DFT results

Within optB88-vdW//rev-vdW-DF2, the reaction Mo((CH3)3CN)2(N(CH3)2)2* → Mo((CH3)3CN)2(N(CH3)2)* + N(CH3)2* on Mo(110) precovered with 9.1 NH per nm² (cell cross-section 1.75 nm^2) (remark: the same calculation in rev-vdW-DF2 missed its lab check on clean surfaces' barriers; the layer rearranges into a higher form than its reference, and a lower one may exist) is found to have an energy of the transition state relative to the gas-phase reactant of -0.35 eV.
Within r2SCAN+rVV10//rev-vdW-DF2, the dissociation of adsorbed O2 into 2 adsorbed O atoms on Rh(111) at an EtCp coverage of 1.9 nm⁻² (cell cross-section 1.57 nm^2) (remark: the same calculation in rev-vdW-DF2 missed its lab check on clean surfaces' barriers; any barrier to entering the layer is left out; the slab's lower magnetic state isn't used) is found to have an energy of the transition state relative to the gas-phase reactant of -1.86 eV.
Within RPBE//rev-vdW-DF2, the reaction AlBr3* → AlBr2* + Br* on W(110) is found to have an energy of the transition state relative to the gas-phase reactant of -1.49 eV.
Within optB88-vdW//rev-vdW-DF2, I loss from adsorbed SiI3N(C(CH3)(NCH(CH3)2))(CH(CH3)2) to give SiI2N(C(CH3)(NCH(CH3)2))(CH(CH3)2)* and I* on the Si termination of CoSi2(111) (remark: the same calculation in rev-vdW-DF2 missed its lab check) is found to have an energy of the transition state relative to the gas-phase reactant of -0.27 eV.
Within r2SCAN+rVV10//rev-vdW-DF2, the reaction AlH3(N(CH3)3)* → AlH2(N(CH3)3)* + H* on Ir(111) precovered with 11.6 F per nm² (1.03 nm² cell) (remark: the same calculation in rev-vdW-DF2 missed its lab check on clean surfaces' barriers; the saddle has no imaginary mode on a rigid slab) is found to have an energy of the transition state relative to the gas-phase reactant of -7.42 eV.
the reaction Ni(tmeda)Cl2* → Ni(CH3N(CH3)CH2CHN(CH3)CH3)Cl2* + H* on Al/Ni-terminated NiAl(110) precovered with 12.2 Al per nm² (1.64 nm² cell, tmeda: tetramethylethylenediamine) was studied in rev-vdW-DF2 (remark: this method missed its lab check on clean surfaces' barriers; the surface itself rearranges; only an estimate, as no saddle converged), where its energy of the transition state relative to the gas-phase reactant equals -1.16 eV.
the decomposition of chemisorbed or physisorbed SiClI3 to surface-bound SiClI2 and I on Co/Si-terminated CoSi(100) was studied in RPBE//rev-vdW-DF2, where its energy of the transition state relative to the gas-phase reactant equals -1.21 eV.
Within RPBE//rev-vdW-DF2, the splitting of surface-bound Si2H6 into 2 surface-bound SiH3 fragments on the ruthenium/silicon-terminated (110) face of CsCl-type RuSi (remark: it probably has a faster way to split) is found to have an energy of the transition state relative to the gas-phase reactant of -0.84 eV.
the reaction Ru(EtCp)2* → Ru(cyclo[C(CHCH3)CHCHCHCH])(EtCp)* + H* on Ru(0001) precovered with 5.0 O per nm² (cell cross-section 1.59 nm^2) was studied in r2SCAN+rVV10//rev-vdW-DF2 (remark: the same calculation in rev-vdW-DF2 missed its lab check on clean surfaces' barriers; the barrier may be too high, as the path starts above the reactants' lowest state; any barrier to entering the layer is left out), where its energy of the transition state relative to the gas-phase reactant equals -1.11 eV.
Within RPBE//rev-vdW-DF2, SiH3CH3(a) → SiH2CH3(a) + H(a) on the Si-terminated (111) face of TiSi2, Strukturbericht C54 (remark: only an estimate, as no saddle converged) is found to have an energy of the transition state relative to the gas-phase reactant of 0.29 eV.
Within RPBE//rev-vdW-DF2, cleavage of iodine from surface-bound SiI4, with SiI3 and I both staying adsorbed, on NiSi2(111) terminated by silicon (remark: the top lies below the separated reactants or products) is found to have an energy of the transition state relative to the gas-phase reactant of 0.36 eV.
the reaction Si3H8* → SiH3SiHSiH3* + H* on Si-terminated TiSi(210) (axes b < c < a) was studied in rev-vdW-DF2 (remark: this method missed its lab check; it probably has a faster way to split), where its energy of the transition state relative to the gas-phase reactant equals -1.90 eV.
Within RPBE//rev-vdW-DF2, the reaction Al(CH3CH(CH2)CH3)2(Cp)* → Al(CH3CH(CH2)CH3)2* + (Cp)* on Al-terminated Al3Ti(110) is found to have an energy of the transition state relative to the gas-phase reactant of 1.01 eV.
the reaction Si(CH3)3(OC(CF3)(CHC(CF3)(O)))* → hfac* + Si(CH3)3* on Cu(111) (hfac: hexafluoroacetylacetonate) was studied in RPBE//rev-vdW-DF2, where its energy of the transition state relative to the gas-phase reactant equals 3.32 eV.
SiCl3N(C(CH3)(NCH3))(CH3)_ad → Me-amd_ad + SiCl3_ad at the (011) surface of IrSi (Si-terminated, axis convention b < a < c) (Me-amd: N,N'-dimethylacetamidinate) was studied in rev-vdW-DF2 (remark: this method missed its lab check; only an estimate, as no saddle converged), where its energy of the transition state relative to the gas-phase reactant equals -0.74 eV.
Within RPBE//rev-vdW-DF2, the reaction SiClI3* → SiI3* + Cl* on Si-terminated NbSi2(10-12) (remark: the path may rise further; only an estimate, as no saddle converged) is found to have an energy of the transition state relative to the gas-phase reactant of 0.48 eV.
Within RPBE//rev-vdW-DF2, the reaction CO2* → CO* + O* on Si-terminated Mo3Si(110) is found to have an energy of the transition state relative to the gas-phase reactant of 0.56 eV.
Within optB88-vdW//rev-vdW-DF2, the reaction Al(CH3)2Cl* → Al(CH3)Cl* + CH3* on Ni(111) (remark: the same calculation in rev-vdW-DF2 missed its lab check; it probably has a faster way to split) is found to have an energy of the transition state relative to the gas-phase reactant of -1.47 eV.
the reaction Al(CH3CH(CH2)CH3)2(Me-amd)* → Al(CH3CH(CH2)CH3)2* + Me-amd* on Al-terminated θ-CuAl2(001) (Me-amd: N,N'-dimethylacetamidinate) was studied in RPBE//rev-vdW-DF2 (remark: the path may rise further; only an estimate, as no saddle converged), where its energy of the transition state relative to the gas-phase reactant equals 1.16 eV.
the step Al(acac)Cl2_ad → Al(acac)Cl_ad + Cl_ad on the Al/Rh-terminated RhAl(110) slab (acac: acetylacetonate) was studied in RPBE//rev-vdW-DF2, where its energy of the transition state relative to the gas-phase reactant equals 1.10 eV.
the reaction SiH2Cl2* → SiHCl2* + H* on Si-terminated ZrSi2(021) (axes c < a < b) was studied in RPBE//rev-vdW-DF2, where its energy of the transition state relative to the gas-phase reactant equals 0.36 eV.
Within optB88-vdW//rev-vdW-DF2, cleavage of oxygen from surface-bound CO2, with CO and O both staying adsorbed, on TaSi2(10-12) terminated by silicon (remark: the same calculation in rev-vdW-DF2 missed its lab check) is found to have an energy of the transition state relative to the gas-phase reactant of -0.28 eV.
Within RPBE//rev-vdW-DF2, the reaction SiI3N(C(CH3)(NCH3))(CH3)* → Me-amd* + SiI3* on Ni/Si-terminated NiSi(111) (Me-amd: N,N'-dimethylacetamidinate) (remark: a lower path, on which other bonds change too, may exist; only an estimate, as no saddle converged) is found to have an energy of the transition state relative to the gas-phase reactant of 1.75 eV.